The reaction F* + MoO2Cl2 → MoO2FCl2* (bound by one of its O in the place of that F) on amorphous HfO2 with 6.7 F per nm² (1.19 nm² cell) was studied in ωB97M-V//r²SCAN+rVV10 (remark: r2SCAN+rVV10 missed its lab check on barriers; a lower path may exist; includes a rearrangement of the surface; one patch of a glass that a learned potential made; the slab has a lower form), where its ΔE‡ (from the adsorbed state) equals 1.14 eV.
Within transition-state theory on r²SCAN+rVV10, the reaction [C2H4S2]H* + Hf(NMe2)4 → [C2H4S2]Hf(NMe2)3* + HNMe2 (Hf(NMe2)4 = tetrakis(dimethylamido)hafnium) at a full inhibitor layer of 1,2-ethanedithiol (bound by ethanedithiol + NH2* → C2H5S2* + NH3; 3.4 per nm²) on a-Si3N4 with 4.3 NH2/nm² and 4.3 NH/nm² (A = 1.16 nm², P = 10 Pa) (remark: not checked against measurements; its edge-sharing tetrahedra may be unusually reactive; one patch of a glass that a learned potential made; the reference layer relaxed to a lower form; the slab has a lower form; with estimated vibrations) is found to have an Arrhenius-form activation energy for release of the gaseous product from the surface at 250 °C of 0.63 eV, a log10 of the frequency factor for desorption of the gaseous product in s⁻¹ at 250 °C of 18.8 and a log10 of the desorption rate constant of the gaseous product in s⁻¹ at 250 °C of 12.7.
The reaction O-H* + CoCp(CO)2 → O-Co(CO)2* + CpH (CoCp(CO)2 = dicarbonyl(cyclopentadienyl)cobalt) on TiN(111) + 1 ML O (next-layer N sites) + 1/3 ML H (on O) (0.93 nm² surface unit cell) was studied in rev-vdW-DF2//r²SCAN+rVV10 (remark: not checked against measurements; a structure isn't fully relaxed), where its energy change of reaction from isolated reactants to adsorbed products equals 0.20 eV and its E_des of the gaseous product equals 0.90 eV.
Within rev-vdW-DF2//r²SCAN+rVV10, the reaction [C6H6N]* + WOCl4 → Cl* + [C6H6N]WOCl3 at a full inhibitor layer of aniline (bound by aniline + OH* → C6H6N* + H2O; 4.5 per nm²) on non-crystalline Al2O3 with 7.2 surface OH groups per square nanometer (1.11 nm² surface unit cell) (remark: not checked against measurements; one patch of a glass that a learned potential made; the slab has a lower form) is found to have a reaction energy to the fully separated products, referenced to the separated reactants of -0.21 eV.
Within transition-state theory on rev-vdW-DF2//r²SCAN+rVV10, MoO2Br2 adsorbed on clean (110) facet of W (1.13 nm² surface unit cell) (remark: this method missed its lab check on desorption; a lower, reacted state exists) is found to have a molecular desorption activation energy from the local Arrhenius slope at 250 °C of 4.93 eV, a base-10 logarithm of the rate constant for desorption of the intact molecule in s⁻¹ at 150 °C of -40.3, a base-10 logarithm of the rate constant for desorption of the intact molecule in s⁻¹ at 250 °C of -29.1, a base-10 logarithm of the rate constant for desorption of the intact molecule in s⁻¹ at 350 °C of -21.5 and a base-10 logarithm of the rate constant for desorption of the intact molecule in s⁻¹ at 450 °C of -16.0.
Within transition-state theory on r²SCAN+rVV10, the reaction CoCp2 → C10H9Co* + H* (by C-H scission; CoCp2 = bis(cyclopentadienyl)cobalt) at a full inhibitor layer of acetylacetone (enol) (bound by Hacac → C5H7O2* + ½ H2; 2.5 per nm²), less one molecule per cell, on clean (0001) facet of Ru (A = 1.57 nm², P = 10 Pa) (remark: not checked against measurements; with estimated vibrations) is found to have an Arrhenius activation energy of the reaction from the adsorbed state at 250 °C of 0.00 eV, a log10(ν / s⁻¹) of the reaction out of the adsorbed state at 250 °C of 11.7, a log10 of the forward rate constant from the adsorbed state (s⁻¹) at 250 °C of 11.7, a decadic logarithm of the reverse reaction rate constant, k in s⁻¹, at 250 °C of 9.9 and a base-10 logarithm of the reactive sticking coefficient, 250 °C of 0.0.
The reaction MoO2Cl2 → MoO2Cl* + Cl* at a full inhibitor layer of (dimethylamino)trimethylsilane (bound by SiMe3(NMe2) → SiC5H14N* + ½ H2; 1.9 per nm²), less one molecule per cell, on bare Cu(110) (1.08 nm² cell, gas at 10 Pa) was studied in transition-state theory on optB88-vdW//r²SCAN+rVV10 (remark: not checked against measurements; an upper limit; with estimated vibrations), where its log10 of net reaction events per site per second at 250 °C, disregarding competing reactions equals 4.2, its log10 of net reaction events per site per second at 400 °C, disregarding competing reactions equals 3.6 and its log10 of net reaction events per site per second at 550 °C, disregarding competing reactions equals 0.6.
Tetrakis(dimethylamido)hafnium adsorbed on a full inhibitor layer of bis(dimethylamino)dimethylsilane (bound by SiMe2(NMe2)2 + H* → SiC4H12N* + C2H7N; 2.0 per nm²) on amorphous MoO3 with 4.1 OH per nm² (a model of molybdenum's native oxide) (1.46 nm² cell) was studied in transition-state theory on optB88-vdW//r²SCAN+rVV10 (remark: not checked against measurements; one patch of a glass that a learned potential made; with estimated vibrations), where its molecular desorption activation energy from the local Arrhenius slope at 250 °C equals 1.34 eV, its base-10 logarithm of the rate constant for desorption of the intact molecule in s⁻¹ at 150 °C equals 4.5, its base-10 logarithm of the rate constant for desorption of the intact molecule in s⁻¹ at 250 °C equals 7.6 and its base-10 logarithm of the rate constant for desorption of the intact molecule in s⁻¹ at 350 °C equals 9.6.
Within transition-state theory on HSE06-D3(BJ)//r²SCAN+rVV10, the reaction O-H* + Ni(dmap)2 → O-Ni(dmap)* + Hdmap (Ni(dmap)2 = bis(1-dimethylamino-2-propoxo)nickel) at a full inhibitor layer of (dimethylamino)trimethylsilane (bound by SiMe3(NMe2) + H* → SiC3H9* + C2H7N; 2.8 per nm²), less one molecule per cell, on amorphous SiO2 with 4.1 OH per nm² (1.45 nm² cell, gas at 10 Pa) (remark: not checked against measurements; no saddle was found; one patch of a glass that a learned potential made; the products lie above the transition state; the slab has a lower form; with estimated vibrations) is found to have a log10 of net reaction events per site per second at 150 °C, disregarding competing reactions of -0.4, a log10 of net reaction events per site per second at 250 °C, disregarding competing reactions of 0.7 and a log10 of net reaction events per site per second at 350 °C, disregarding competing reactions of 1.4.
The reaction O-H* + Ru(EtCp)2 → O-Ru(EtCp)* + EtCpH (Ru(EtCp)2 = bis(ethylcyclopentadienyl)ruthenium) at a full inhibitor layer of aniline (bound by aniline + OH* → C6H6N* + H2O; 4.9 per nm²), less one molecule per cell, on hydroxylated wurtzite ZnO(0001), with 5.6 bridging OH per nm² (1.44 nm² cell, gas at 10 Pa) was studied in transition-state theory on rev-vdW-DF2//r²SCAN+rVV10 (remark: not checked against measurements; from a constrained structure, not a true saddle; the polar slab has an unscreened field; with estimated vibrations), where its Arrhenius activation energy of the reaction from the adsorbed state at 250 °C equals 5.58 eV, its log10 of the forward rate constant from the adsorbed state (s⁻¹) at 250 °C equals -40.8 and its base-10 logarithm of the reactive sticking coefficient, 250 °C equals -54.4.
The reaction [C6H17N2Si]* + Ru(tmm)(CO)3 → [C6H17N2Si]Ru(tmm)(CO)2* + CO (Ru(tmm)(CO)3 = tricarbonyl(trimethylenemethane)ruthenium) at a full inhibitor layer of bis(dimethylamino)dimethylsilane (bound by SiMe2(NMe2)2 → SiC6H17N2* + ½ H2; 2.0 per nm²) on clean (110) facet of Mo (A = 1.54 nm², P = 10 Pa) was studied in transition-state theory on optB88-vdW//r²SCAN+rVV10 (remark: not checked against measurements; an upper limit; from a constrained structure, not a true saddle; the true top may be higher; with estimated vibrations), where its log10 of the forward rate constant from the adsorbed state (s⁻¹) at 250 °C equals -5.7.